Simulation summary

intermetallic CuBi (space group #14), start: r²SCAN by G0W0 from r2SCAN -> quasiparticle weight Z at the Fermi level by G0W0 from r2SCAN 0.73, narrowing of the bands at the Fermi level by G0W0 from r2SCAN 4 %, occupied bandwidth by G0W0 from r2SCAN 13.73 eV